Relaxed structures from a DFT study of randomly placed Ru atoms on Al sites in Al3Sc (Pm-3m); 12.0 per 100 lattice sites, or 16% of the Al sites

They can include metastable forms, forms that only their symmetry keeps from distorting, and reference structures, such as a clean host or a free molecule. Many lattices were held, and may come from another functional. Learned potentials proposed many of the starting structures, and made any amorphous part.

A periodic cell (131 Al, 25 Ru and 52 Sc atoms), relaxed in PBEsol with the lattice free:
208
Lattice="0.0081 8.054 -12.1742 -0.0008 12.0702 8.109 16.1612 0.0042 -0.008" pbc="T T T"
Al 4.026 10.06 -10.192
Al 10.142 7.897 -10.145
Al 2.016 7.964 -10.1
Al 6.097 8.003 -10.139
Al 14.137 8.001 -10.094
Al 8.109 10.045 -10.133
Al 12.218 10.013 -10.092
Al 16.066 10.025 -10.091
Ru 10.143 5.942 -8.203
Ru 2.019 6.075 -8.186
Al 6.09 6.046 -8.08
Sc 0.033 8.033 -8.082
Sc 4.044 8.04 -8.113
Sc 8.156 8.012 -8.108
Sc 12.077 8.013 -8.087
Ru 14.124 10.013 -8.127
Al 2.078 10.072 -8.102
Sc 4.004 12.071 -8.141
Sc 8.115 12.131 -8.115
Sc 12.151 12.087 -8.138
Sc 16.154 12.055 -8.113
Al 6.052 14.067 -8.105
Al 14.145 6.016 -8.031
Al 10.112 10.039 -8.017
Al 6.052 10.084 -8.008
Al 3.678 6.022 -6.163
Al 8.423 6.08 -6.155
Ru 8.053 14.063 -6.236
Al 12.038 14.199 -6.152
Ru 10.101 16.09 -6.222
Al 6.082 4.08 -6.078
Al 0.348 6.05 -6.097
Al 11.883 6.088 -6.127
Al 6.012 8.145 -6.076
Ru 10.137 8.098 -6.056
Al 14.154 8.177 -6.128
Al 8.181 10.019 -6.093
Al 12.118 10.048 -6.134
Ru 4.128 10.096 -6.14
Al 16.093 10.069 -6.139
Al 14.125 11.979 -6.139
Al 6.042 12.183 -6.075
Al 10.078 12.297 -6.081
Al 4.023 14.057 -6.053
Al 16.062 14.071 -6.082
Al 6.074 15.875 -6.077
Al 1.988 16.035 -6.057
Al 14.13 16.592 -6.052
Al 2.086 8.332 -6.049
Al 2.076 11.823 -6.013
Al 10.127 18.028 -4.321
Al 10.1 10.079 -4.17
Sc 8.211 15.881 -4.229
Sc 0.009 4.057 -4.061
Sc 4.011 4.062 -4.08
Sc 8.077 4.062 -4.063
Al 10.126 6.108 -4.064
Al 14.18 6.109 -4.111
Sc 4.001 8.144 -4.082
Sc 8.098 8.05 -4.077
Sc 12.129 8.089 -4.056
Al 6.06 10.134 -4.087
Sc 8.062 12.238 -4.138
Sc 12.094 12.211 -4.074
Ru 6.005 14.096 -4.107
Ru 10.123 14.079 -4.108
Sc 4.036 16.064 -4.07
Sc 12.09 16.075 -4.134
Sc 16.146 16.125 -4.052
Al 6.102 18.049 -4.118
Al 2.041 18.172 -4.143
Sc 12.151 20.015 -4.109
Sc 4.083 20.099 -4.072
Sc 8.089 20.093 -4.085
Sc 12.168 4.067 -4.048
Al 2.074 6.052 -3.978
Al 5.988 6.085 -4.036
Sc 0.06 8.186 -4.022
Ru 2.047 10.1 -3.996
Sc 0.016 11.988 -4.03
Sc 4.074 12.054 -4.041
Ru 14.218 18.108 -3.955
Sc 16.138 20.108 -4.049
Al 14.136 10.116 -3.939
Al 1.946 14.073 -3.88
Al 14.179 14.077 -3.813
Al 3.899 1.956 -2.05
Al 8.181 1.999 -2.101
Al 12.039 1.982 -2.135
Al 10.118 3.933 -2.106
Ru 4.072 6.052 -2.115
Al 12.065 10.116 -2.057
Al 7.995 10.161 -2.078
Al 1.939 11.958 -2.061
Al 10.139 12.359 -2.079
Al 4.249 14.023 -2.072
Al 7.887 14.031 -2.087
Al 10.174 15.878 -2.056
Al 6.104 16.059 -2.115
Al 14.135 16.094 -2.059
Al 0.103 1.939 -2.044
Al 5.995 4.112 -2.046
Al 14.163 4.058 -2.033
Al 2.077 4.243 -1.965
Al 8.12 6.043 -2.046
Al 0.054 6.062 -1.983
Al 12.152 6.064 -2.019
Al 5.977 7.992 -2.049
Al 2.018 8.105 -2.041
Al 10.1 8.109 -2.01
Al 14.206 8.167 -2.014
Al 4.029 10.127 -2.043
Ru 6.058 12.029 -1.999
Al 14.183 12.105 -2.003
Ru 0.038 14.125 -2.004
Al 1.977 16.128 -1.986
Al 8.246 18.003 -2.043
Al 0.009 18.12 -2.008
Al 3.979 18.091 -2.01
Al 12.14 18.062 -2.034
Ru 16.11 10.096 -1.912
Ru 12.166 14.09 -1.943
Al 14.178 14.101 -0.168
Al 2.024 1.92 -0.104
Al 14.133 1.98 -0.091
Al 6.004 6.046 -0.118
Al 6.014 10.068 -0.119
Al 1.998 14.112 -0.076
Al 6.054 2.026 -0.049
Al 10.121 1.962 0.007
Sc 8.104 4.018 -0.003
Sc 12.141 3.999 -0.008
Sc 16.158 3.991 -0.023
Sc 3.991 4.078 -0.009
Ru 1.933 6.019 0.013
Al 10.134 6.05 0.007
Sc 3.924 7.953 -0.031
Sc 0.065 8.051 0.016
Sc 8.082 8.068 -0.018
Sc 12.141 8.104 0.027
Al 1.985 10.039 0
Al 10.121 10.109 0.049
Sc 0.023 12.084 -0.028
Sc 4.044 12.086 -0.002
Sc 8.048 12.082 0.012
Sc 12.128 12.081 0.023
Al 10.147 14.047 0.005
Al 6.048 14.065 -0.023
Sc 0.062 16.125 0.045
Sc 4.016 16.116 0.003
Sc 8.119 16.088 0.032
Sc 12.093 16.073 0.027
Al 14.154 6.094 0.094
Al 14.164 10.028 0.061
Al 1.956 4.04 1.977
Al 10.142 4.023 2.031
Al 6.043 4.056 2.021
Al 0.082 6.096 1.982
Al 3.728 6.094 1.987
Al 8.101 6.056 1.983
Al 12.225 6.108 2.024
Al 6.019 7.988 1.991
Ru 14.25 8.031 1.961
Al 10.169 8.186 2.027
Al 3.911 9.98 1.994
Al 8.05 10.056 2.021
Ru 12.126 10.096 1.968
Al 14.116 11.952 2.024
Al 2.02 12.054 1.985
Al 6.031 12.078 2.042
Al 0.114 14.143 2.037
Al 3.926 14.143 2.015
Al 14.134 16.073 2.024
Al 14.152 3.918 2.068
Ru 1.932 8.113 2.093
Al 16.145 9.982 2.066
Al 10.153 12.014 2.129
Al 8.182 14.077 2.107
Al 10.121 16.005 2.1
Ru 2.027 16.053 2.069
Al 12.016 14.06 2.171
Al 14.162 6.068 3.896
Al 1.943 6.053 4.035
Sc 3.967 8.013 4.044
Sc 12.321 8.272 3.974
Al 2.015 10.059 4.036
Ru 14.303 10.118 4.004
Sc 4.019 12.058 4.032
Sc 8.027 12.056 4.042
Sc 16.158 12.067 4.016
Al 10.128 6.163 4.115
Sc 8.058 8.024 4.053
Sc 16.096 8.059 4.058
Al 6.013 10.021 4.078
Al 10.154 9.985 4.147
Sc 12.212 11.906 4.061
Ru 10.104 14.031 4.074
Al 2.016 14.093 4.067
Al 6.015 14.106 4.067
Al 14.171 14.091 4.064
Al 8.13 9.992 6.043
Ru 1.988 12.05 6.041
Al 10.13 12.074 5.975
Al 0.109 10.136 6.075
Al 3.923 10.09 6.061
Ru 12.079 10.119 6.082
Al 14.117 11.713 6.108
Al 6.065 12.081 6.071

A periodic cell (131 Al, 25 Ru and 52 Sc atoms), relaxed in PBEsol with the lattice free:
208
Lattice="-12.1403 -8.1086 -4.017 -8.0823 4.0465 12.0323 -4.0502 12.1699 -8.0379" pbc="T T T"
Ru -14.105 4.018 -10.063
Al -12.05 6.083 -10.102
Al -14.176 6.114 -8.467
Sc -16.128 4.118 -8.123
Sc -8.087 8.111 -8.054
Ru -14.183 1.954 -7.953
Sc -12.197 4.063 -8.05
Al -10.147 6.104 -8.005
Sc -12.135 8.144 -8.042
Al -6.06 10.134 -7.98
Al -14.104 -2.066 -7.886
Al -16.138 1.991 -6.073
Al -12.26 2.037 -6.053
Al -8.152 2.033 -6.051
Al -14.175 3.964 -6.066
Al -18.204 4.1 -6.083
Al -6.068 12.329 -6.065
Ru -12.165 -2.044 -5.964
Al -10.214 -0.072 -5.996
Al -14.113 -0.029 -6.032
Al -10.16 4.053 -6.003
Al -16.048 6.115 -6.04
Al -12.193 6.109 -5.969
Al -8.111 6.087 -6.014
Al -6.076 8.138 -6.038
Al -14.048 8.228 -5.958
Al -10.183 8.304 -5.987
Al -8.228 10.198 -6.006
Al -3.81 10.158 -5.949
Al -18.181 1.999 -4.142
Al -6.046 2.039 -4.058
Al -18.216 6.127 -4.078
Al -14.065 10.119 -4.053
Al -10.254 -2.088 -3.984
Al -14.091 -2.045 -4.028
Sc -16.196 -0.002 -4.007
Sc -12.153 0.025 -3.982
Sc -8.12 0.032 -4.02
Al -10.096 2.032 -3.986
Sc -8.082 4.026 -4.005
Sc -4.036 4.047 -4.031
Sc -16.184 4.107 -4.043
Sc -16.198 8.131 -4.034
Sc -8.157 8.128 -4.019
Sc -4.045 8.089 -3.983
Ru -9.995 10.143 -4.018
Sc -8.181 12.142 -4.043
Sc -12.137 -8.034 -3.9
Al -14.181 2.101 -3.919
Sc -12.157 4.084 -3.922
Al -6.076 6.113 -3.928
Al -6.062 10.093 -3.94
Sc -12.273 -4.206 -3.786
Sc -11.939 8.25 -3.789
Al -14.055 6.094 -3.72
Al -10.123 6.073 -3.682
Al -10.182 -6.052 -3.596
Al -6.084 0.153 -2.051
Ru -12.227 -6.111 -1.951
Ru -10.047 -3.969 -1.986
Al -16.073 -2.073 -2.035
Al -12.136 -2.062 -1.968
Al -8.2 -2.02 -2.025
Al -14.158 -0.007 -2
Ru -8.006 2.02 -2.05
Al -3.881 2.043 -1.983
Al -16.138 2.09 -2.028
Al -12.194 2.064 -1.953
Al -6.067 3.896 -2.008
Ru -14.222 4.021 -1.971
Al -18.229 4.09 -2.03
Al -1.943 4.064 -1.955
Ru -12.081 6.024 -1.96
Al -20.275 6.107 -2.03
Al -16.188 6.061 -2.038
Al -7.988 6.142 -2.008
Al -4.12 6.123 -1.979
Ru -6.118 8.132 -2.017
Al -18.259 8.207 -1.966
Al -14.128 8.225 -2.003
Al -8.127 10.074 -2.036
Al -10.134 11.933 -2.027
Ru -14.24 -4.024 -1.939
Al -10.054 0.258 -1.932
Al -10.05 3.83 -1.941
Ru -9.923 8.095 -1.922
Al -16.303 10.135 -1.95
Ru -12.108 10.131 -1.898
Al -14.176 6.04 -0.176
Al -14.166 -6.014 -0.127
Sc -12.105 -4.087 -0.089
Sc -12.135 4.095 -0.073
Al -10.023 6.082 -0.144
Sc -12.057 8.022 -0.149
Al -10.139 14.231 -0.131
Sc -16.222 -4.02 0.001
Al -14.19 -2.073 -0.021
Al -10.059 -2.052 -0.012
Sc -16.182 -0.012 -0.009
Sc -12.123 0.032 0.012
Sc -4.04 0.007 0.011
Sc -8.08 0.057 0.009
Al -18.21 2.017 -0.035
Ru -10.143 2.046 0.038
Al -6.082 2 0.039
Ru -2.095 1.989 -0.014
Al -14.192 2.104 -0.05
Sc -20.258 4.035 -0.037
Sc -8.076 3.975 -0.035
Sc -3.966 4.038 0.025
Sc -16.212 4.079 -0.008
Al -22.274 6.102 0.003
Al -6.103 6.095 -0.032
Sc -20.286 8.084 0.026
Sc -16.213 8.092 -0.025
Sc -8.058 8.104 0.008
Ru -18.277 10.12 0.003
Al -14.062 10.087 0.008
Al -10.159 10.056 -0.042
Sc -12.11 12.137 -0.042
Sc -8.077 12.205 -0.019
Al -6.122 -1.933 0.107
Al -18.198 6.068 0.103
Ru -8.098 -2.061 1.942
Ru -6.011 0.073 1.927
Al -10.052 4.073 1.914
Al -18.161 8.099 1.94
Al -14.167 8.064 1.93
Al -16.294 10.149 1.889
Ru -12.112 10.067 1.902
Al -18.184 12.119 1.919
Al -14.209 -3.97 1.979
Ru -16.151 -1.987 1.951
Al -12.116 -2.032 1.975
Al -14.206 -0.08 1.992
Al -18.162 -0.025 1.983
Al -10.059 -0.039 1.969
Al -20.252 2.018 1.973
Al -16.193 2.039 1.999
Al -11.986 2.039 1.971
Al -8.112 1.968 1.995
Al -4.006 2.039 1.97
Al -22.262 4.032 2.043
Al -18.182 4.113 2.005
Al -14.214 4.186 1.996
Al -6.14 4.219 1.974
Al -12.088 6.042 1.963
Ru -16.176 6.103 1.958
Ru -8.118 6.066 1.967
Al -6.101 7.914 2.035
Al -10.108 8.048 1.981
Al -8.055 10.146 1.963
Al -10.167 12.037 1.961
Al -14.103 12.053 1.952
Al -12.155 14.232 1.986
Al -20.445 6.098 2.072
Al -18.151 -2.083 3.723
Al -14.107 10.103 3.839
Al -14.245 -2.023 3.906
Sc -7.913 -0.218 3.904
Al -6.088 2.05 3.905
Al -18.157 6.093 3.861
Al -10.184 10.099 3.856
Sc -16.227 -4.038 3.955
Sc -20.237 -0.042 3.962
Sc -16.213 -0.005 4.027
Sc -12.144 -0.03 4.005
Al -14.146 2.025 3.997
Sc -16.209 4.033 4.015
Sc -20.244 4.052 4.002
Sc -12.096 4.069 4.034
Sc -8.1 4.091 3.975
Al -14.188 6.091 3.951
Sc -16.199 8.139 3.987
Sc -12.149 8.084 3.958
Sc -8.093 8.1 3.975
Sc -12.138 12.154 3.981
Al -18.301 2 4.115
Al -10.049 2.008 4.092
Al -10.122 6.038 4.101
Al -6.054 6.045 4.138
Al -8.027 2.059 5.95
Ru -6.143 4.013 5.942
Al -18.233 -3.951 6.01
Al -10.025 -0.193 5.979
Al -16.183 2.017 6.028
Al -12.049 2.036 5.976
Al -4.185 2.064 5.966
Ru -10.035 4 5.954
Al -14.123 4.184 5.985
Al -8.099 6.009 5.979
Ru -12.178 6.103 5.958
Al -14.12 7.996 5.979
Al -10.171 8.077 5.967
Al -12.158 10.143 6.012
Al -20.351 -2.034 6.061
Al -16.171 -2.023 6.113
Al -14.178 -0.11 6.082
Al -18.347 0.032 6.069
Al -10.164 6.015 7.747
Al -10.066 2.044 7.843
Sc -12.083 4.063 7.935
Sc -16.216 0.03 8.049
Sc -12.108 0.018 7.999
Al -14.153 2.077 8.007
Sc -8.081 4.079 7.972
Al -12.092 2.04 10.006
Al -10.093 4.142 10.072

A periodic cell (131 Al, 25 Ru and 52 Sc atoms), relaxed in PBEsol with the lattice free:
208
Lattice="-4.0283 12.0817 0.0073 0.0112 -0.0061 -16.2219 -16.1058 -4.0248 0.0098" pbc="T T T"
Sc -8.041 -0.001 -16.206
Sc -4.037 -0.015 -16.197
Sc 0.005 -0.006 -16.209
Al -6.034 2.042 -16.173
Sc -8.04 4.092 -16.191
Sc -3.968 4.067 -16.182
Ru -10.066 6.056 -16.2
Sc -16.052 8.014 -16.188
Al -14.117 -2.027 -16.085
Sc -16.189 0.011 -16.139
Al -14.026 2 -16.108
Al -1.958 2.025 -15.949
Al -14.137 6.064 -15.895
Al -10.034 8.094 -14.282
Al -8.118 10.01 -14.268
Ru -16.029 -2.075 -14.2
Al -11.911 -2.079 -14.215
Al -6.055 -0.173 -14.221
Al -1.984 -0.055 -14.204
Al -14.066 0.011 -14.208
Al -10.101 0.105 -14.187
Al -16.431 1.976 -14.243
Ru -12.07 2.014 -14.208
Al -8.01 2.031 -14.193
Al -4.03 2.041 -14.182
Al -14.068 3.93 -14.196
Al -10.108 3.993 -14.229
Ru -2.07 4.006 -14.172
Al -18.098 4.101 -14.248
Al -6.036 4.239 -14.204
Ru -16.181 5.98 -14.194
Al -3.834 6.007 -14.23
Al -11.932 6.102 -14.213
Al -8.137 6.051 -14.202
Al -6.036 7.869 -14.229
Al -18.091 7.967 -14.209
Ru -13.986 8.095 -14.203
Al -12.066 10.005 -14.225
Al -4.076 10.02 -14.178
Al -14.127 6.079 -12.502
Al -1.951 2.025 -12.412
Al -10.023 -2.058 -12.259
Al -14.104 -2.024 -12.348
Sc -16.148 -0.017 -12.253
Al -14.054 1.988 -12.288
Al -10.121 2.016 -12.25
Sc -16.09 -4.016 -12.208
Sc -4.013 -0.07 -12.162
Sc -12.067 -0.023 -12.177
Sc -8.038 -0.001 -12.159
Al -6.017 1.972 -12.152
Sc -16.111 4.03 -12.183
Sc -12.073 4.029 -12.161
Sc -4.005 4.002 -12.166
Al -18.083 6.002 -12.151
Sc -16.077 8.029 -12.211
Sc -8.032 4.004 -12.144
Al -2.04 6.057 -12.105
Sc -12.057 8.052 -12.134
Sc -8.022 8.09 -12.055
Sc -4.043 8.067 -12.132
Al -10.037 6.099 -12.039
Al -6.023 6.076 -11.996
Al -10.016 9.994 -12.007
Al -6.045 10.041 -11.99
Al -12.081 -2.032 -10.157
Al -14.122 -0.054 -10.166
Ru -18.166 4.069 -10.15
Al -18.124 8.106 -10.165
Ru -5.949 8.073 -10.157
Ru -8.016 10.161 -10.206
Al -16.232 -2.037 -10.12
Al -5.97 -0.136 -10.082
Al -2.014 -0.075 -10.057
Al -10.058 -0.041 -10.128
Al -12.105 1.991 -10.105
Al -8.028 1.976 -10.12
Al -3.874 1.982 -10.106
Al -16.22 2.06 -10.136
Al -2.007 3.93 -10.099
Al -14.082 4.041 -10.145
Al -10.057 3.978 -10.133
Al -6.009 3.97 -10.113
Al -16.197 5.986 -10.133
Al -11.991 6.089 -10.122
Al -8.046 6.104 -10.122
Al -3.982 6.101 -10.134
Al -14.103 8.049 -10.113
Ru -10.084 8.05 -10.124
Al -11.929 10.02 -10.079
Al -4.06 10.016 -10.096
Al -6.045 6.09 -8.256
Sc -7.981 8.314 -8.33
Al -18.121 5.991 -8.187
Al -10 6.121 -8.217
Al -2.04 6.115 -8.199
Sc -16.098 -4.013 -8.102
Sc -3.99 -0.066 -8.127
Sc -16.141 -0.023 -8.103
Sc -12.093 -0.015 -8.073
Sc -8.023 -0.036 -8.102
Al -10.078 1.988 -8.054
Ru -1.955 1.982 -8.147
Sc -16.101 4.036 -8.092
Sc -12.084 4.035 -8.088
Sc -8.04 3.99 -8.106
Sc -3.996 3.966 -8.095
Al -14.085 6.062 -8.108
Sc -16.137 8.042 -8.079
Sc -12.032 8.079 -8.104
Sc -4.085 8.096 -8.123
Ru -10.08 10.125 -8.07
Ru -5.95 10.161 -8.068
Al -10.127 -2.043 -7.995
Al -14.132 1.959 -8.007
Al -5.963 1.991 -8.042
Al -14.013 -1.949 -7.776
Al -9.981 8.154 -6.157
Al -16.169 -1.966 -6.106
Al -10.085 -0.111 -6.062
Ru -14.173 0.053 -6.058
Al -5.954 0.102 -6.062
Al -2.068 0.112 -6.142
Al -12.185 1.962 -6.059
Ru -4.038 1.99 -6.086
Al -2.103 3.915 -6.092
Al -10.043 4.069 -6.096
Al -7.865 6.075 -6.099
Al -6.05 8.137 -6.101
Al -11.94 10.083 -6.103
Al -8.016 10.103 -6.124
Al -4.147 10.108 -6.097
Ru -12.002 -2.043 -6.048
Al -16.182 1.961 -6.032
Al -7.986 1.993 -6.021
Al -5.984 3.885 -6.019
Al -18.148 3.959 -6.017
Al -14.096 4.115 -5.993
Al -16.038 6.027 -5.987
Al -4.071 6.035 -6.03
Al -12.146 6.074 -6.026
Al -18.091 8.027 -6.03
Al -14.12 8.084 -5.988
Al -14.053 -1.948 -4.294
Sc -12.097 -0.029 -4.062
Al -14.096 1.951 -4.117
Al -2.056 1.986 -4.126
Sc -4.072 3.937 -4.091
Sc -12.041 4.042 -4.052
Sc -8.018 4.046 -4.071
Ru -14.094 6.049 -4.061
Ru -5.964 6.028 -4.083
Ru -2.087 6.027 -4.094
Al -10.027 6.08 -4.091
Sc -4.067 8.055 -4.065
Sc -16.106 -4 -4.006
Al -10.079 -1.96 -3.992
Sc -16.147 0.009 -4.05
Sc -8.001 0.009 -4.021
Sc -4.057 0.069 -4.016
Al -10.067 1.949 -3.97
Ru -6.115 2.009 -3.971
Sc -16.134 4.01 -4.044
Sc -16.118 8.077 -4.028
Sc -12.037 8.071 -4.05
Sc -8.003 8.057 -4.039
Al -10.031 10.059 -4.026
Al -18.203 6.043 -3.927
Al -5.997 10.103 -3.892
Al -14.085 4.095 -2.079
Al -6.034 4.103 -2.06
Al -2.069 4.179 -2.052
Al -16.006 6.029 -2.09
Al -4.052 6.009 -2.056
Al -14.065 7.943 -2.101
Al -16.155 -1.967 -2.004
Al -11.967 -1.971 -1.995
Al -8.047 -1.974 -1.968
Al -14.143 0.026 -1.976
Ru -10.058 0.018 -2.02
Al -6.047 0.003 -1.973
Al -1.985 -0.035 -1.993
Al -16.302 2.036 -2.026
Al -11.993 1.971 -2.042
Al -8.04 1.996 -2.038
Al -4.13 2.037 -2.016
Al -18.212 3.979 -2.03
Al -10.029 4.185 -1.963
Al -12.085 6.048 -2.042
Al -7.929 6.053 -2.017
Al -18.157 7.978 -1.979
Al -5.981 7.975 -2.022
Ru -4.016 10.004 -1.983
Al -8.181 10.057 -1.951
Al -10.05 7.992 -1.938
Ru -2.053 6.134 -0.055
Al -5.987 10.061 -0.122
Al -10.056 -2.005 0
Sc -12.057 0.007 0.002
Al -10.102 1.989 -0.021
Sc -16.114 4.026 0.009
Sc -12.069 4.052 0
Al -18.136 6.043 -0.018
Ru -6.007 6.03 -0.002
Sc -12.093 8.038 0.006
Sc -8.027 7.996 -0.011
Sc -4.044 8.014 -0.003
Ru -10.102 10.033 0.008
